Al3PtTi2 (space group Imma), neutral interstitial O, 24-atom supercell
functional: r²SCAN
density of states within about 0.4 eV of the Fermi level: 0.595 states/eV per atom

SnCr3 (space group Pm-3n)
functional: HSE
density of states within about 0.4 eV of the Fermi level: 0.623 states/eV per atom

Sn2Mn (space group I4/mcm)
functional: HSE
density of states within about 0.4 eV of the Fermi level: 0.448 states/eV per atom
spin polarisation near the Fermi level: -20.21 %
largest spin moment on one atom: 4.285 μB
expt.: ordered moment = 2.33 μB (for Mn)

Rh2MnTi (space group P4/mmm), Cu on the Mn site, 1 out of 8
functional: r²SCAN
density of states within about 0.4 eV of the Fermi level: 0.302 states/eV per atom
spin polarisation near the Fermi level: 16.45 %
net spin moment of the cell: 35.25 μB
largest spin moment on one atom: 4.139 μB

LaZnSi (space group P-6m2), Au substituting for Zn, 1 in 8
functional: OFR2
density of states within about 0.4 eV of the Fermi level: 0.621 states/eV per atom

InAu6Pd (space group Fmmm)
functional: GGA-PBEsol
density of states within about 0.4 eV of the Fermi level: 0.340 states/eV per atom

Pd4Hf3Si4 (space group Immm), Ge on the Si site (next to 6 Hf, 2 Pd and 1 Si), 25% Ge substitution
functional: AM05
density of states within about 0.4 eV of the Fermi level: 0.333 states/eV per atom

Ni6Fe5Cr (space group C2/m)
functional: GGA-PBEsol
remark: doubtful
density of states within about 0.4 eV of the Fermi level: 0.943 states/eV per atom
spin polarisation near the Fermi level: -26.76 %
shear modulus (Hill average): 107.9 GPa
Young's modulus (Hill average): 276.3 GPa
largest spin moment on one atom: 2.525 μB
Poisson's ratio (Hill average): 0.280

C15 NbCo2 (space group Fd-3m), Zr substituting for Co, 25% Zr
functional: r²SCAN
density of states within about 0.4 eV of the Fermi level: 1.159 states/eV per atom

Fe9Mn7 (space group Pm-3m), Re on the Mn site (site 3 of 3), 1 out of 14
functional: GGA-PBEsol
density of states within about 0.4 eV of the Fermi level: 1.221 states/eV per atom
spin polarisation near the Fermi level: 52.05 %
net spin moment of the cell: 50.75 μB
largest spin moment on one atom: 2.262 μB

Ni7Ir (space group Fm-3m), Co on the Ni site (next to 2 Ir and 10 Ni), 1 out of 28
functional: HSE
density of states within about 0.4 eV of the Fermi level: 0.317 states/eV per atom
spin polarisation near the Fermi level: -37.55 %
net spin moment of the cell: 30.06 μB
largest spin moment on one atom: 2.352 μB

Au9Mg2 (space group P-1), neutral vacancy on the Mg sublattice, 33-atom supercell
functional: GGA-PBEsol
density of states within about 0.4 eV of the Fermi level: 0.269 states/eV per atom

lautite (CuAsS) (space group Pnma), Br on the S site, 1 out of 8
functional: r²SCAN
density of states within about 0.4 eV of the Fermi level: 0.182 states/eV per atom

Ta6WMo (space group I4/mmm)
functional: GGA-PBEsol
density of states within about 0.4 eV of the Fermi level: 1.071 states/eV per atom

Ag3AsSe4 (space group P-43m), Cl on the Se site, 1 out of 16
functional: DFT-LDA
density of states within about 0.4 eV of the Fermi level: 0.400 states/eV per atom

NiCoFeB3 (space group Cm), Cu on the Ni site (site 2 of 2), 1 out of 6
functional: optB86b-vdW
density of states within about 0.4 eV of the Fermi level: 0.503 states/eV per atom
spin polarisation near the Fermi level: -8.72 %
net spin moment of the cell: 5.126 μB
largest spin moment on one atom: 1.011 μB

Al4Ru5Ta (space group P-1), neutral vacancy on the Al sublattice (site 1 of 2), 30-atom supercell
functional: GGA-PBEsol
density of states within about 0.4 eV of the Fermi level: 0.758 states/eV per atom

BiPd6La (space group P4/mmm), Sn on the Bi site, 1 out of 4
functional: optPBE-vdW
density of states within about 0.4 eV of the Fermi level: 0.373 states/eV per atom

6R-TaSe2, Sn on the Se site (site 4 of 4), 6.25% Sn substitution
functional: optB88-vdW
remark: doubtful: the cells may differ in a second way, such as a distortion that only some of them made, so their differences needn't come from the stated change
density of states within about 0.4 eV of the Fermi level: 0.552 states/eV per atom

AuMgBa (space group P-6m2)
functional: r²SCAN
density of states within about 0.4 eV of the Fermi level: 0.733 states/eV per atom

Ti4CoPt3Si4 (space group Pm), Pd substituting for Pt (site 2 of 3), 1 in 6
functional: r²SCAN+rVV10
density of states within about 0.4 eV of the Fermi level: 0.530 states/eV per atom

Ni4PdCo2Fe (space group P-4m2), Ge on the Ni site (next to 4 Co, 4 Ni and 4 Pd), 1 out of 16
functional: r²SCAN
density of states within about 0.4 eV of the Fermi level: 0.768 states/eV per atom
spin polarisation near the Fermi level: -62.22 %
net spin moment of the cell: 37.72 μB
largest spin moment on one atom: 3.064 μB

Zr4GaSnC2 (space group P-6m2)
functional: r²SCAN+SOC
density of states within about 0.4 eV of the Fermi level: 0.304 states/eV per atom

V3NbB4 (space group Cm)
functional: GGA-PBEsol
density of states within about 0.4 eV of the Fermi level: 0.328 states/eV per atom
energy of mixing from NbB and VB in the Cmcm structure: 45.79 meV/atom